Simulation summary

Task: estimate the ωB97X-D3(BJ) result for gaseous Ga(SH) (name: (sulfanyl)gallium).
Answer: Ga-S distance 2.283 Å

Task: estimate the PBE0-D3(BJ) result for gaseous Ga(SMe)3.
Answer: Ga-S distance (centre to ligand) 2.182 Å, intrinsic atomic orbital charge on the central Ga 0.48 e and Bader charge on the central Ga 1.24 e